Calculated properties

With HSE06-D3(BJ)//r²SCAN+rVV10 with a ωB97M-V cluster correction, we obtain for the etch step (*O)2SiF2 + SF4(g) → (*O)SiF3 + *OSF3 (SF4 breaking the Si-O back bond) on hydroxylated (0001) surface of α-quartz SiO₂ with 9.7 geminal Si-OH groups per nm² (cell area 1.44 nm²) (remark: r2SCAN+rVV10 missed its lab check on barriers) an activation energy from the adsorbed state of 2.46 eV, an energy of the transition state with respect to the infinitely separated reactants of 1.97 eV and an E_a (reverse) of 0.36 eV. With r²SCAN+rVV10, we obtain for the reaction GaCl3(g) + H* → GaCl2* + HCl(g) (exchange with a surface group; the two bonds swap partners) at a surface Si atom on H-covered Si(111) (1.15 nm² supercell) (remark: not checked against measurements) an activation energy from the adsorbed state of 1.30 eV, an E_TS − E(separated reactants) of 0.74 eV, a reverse reaction barrier relative to the adsorbed product state of 0.85 eV and a max(E_j − E_i) over all states i and later states j of the reaction path, including the desorbed state of 1.30 eV. Calculations on the reaction H(g) + SiH2Cl* → SiH2* + HCl(g) (abstraction by a radical) at a surface C atom on (0001̄) surface of 4H-SiC with H adsorbed on the remaining sites (with H bonded to a neighboring C, cell area 0.98 nm²) with rev-vdW-DF2//r²SCAN+rVV10 (remark: r2SCAN+rVV10 missed its lab check on barriers) yield an activation energy from the adsorbed state of 0.37 eV, a barrier height measured from the separated reactants of 0.27 eV, a reverse barrier height measured from the adsorbed product state of 0.37 eV and an overall barrier E_b (biggest climb from any state to a downstream state, up to and including desorption) of 0.37 eV. With r²SCAN+rVV10, we obtain for the reaction MoO2Br* + H2 → MoHOBr(OH)* on N-MoO₂Br* on amorphous Si₃N₄ (4.3 NH₂ nm⁻², 4.3 NH nm⁻²) formed from MoO₂Br₂ and N-H* by HBr elimination (surface cell area 1.16 nm²) (remark: not checked against measurements; a lower path may exist; its edge-sharing tetrahedra may be unusually reactive; one patch of a glass that a learned potential made; the precursor's own reaction is doubtful; the slab has a lower form) an activation barrier from the adsorbed state of 1.93 eV and an energy of the transition state with respect to the separated reactants of 1.84 eV.